Calculated properties

α-cadmium sulfate was studied in DFT-PBE, where its magnetization M equals 0.00 Bohr magnetons per atom.
Within r2SCAN+rVV10, W3O4Cl8 (space group P2) is found to have a magnetization M of 0.00 Bohr magnetons per atom.
Within DFT-r2SCAN, potassium tetrafluorogallate (KGaF4) (space group Cmc2_1) is found to have a magnetization M of 0.00 Bohr magnetons per atom.
Li10Zn2O7 (space group P-1) was studied in DFT-r2SCAN, where its magnetization M equals 0.00 Bohr magnetons per atom.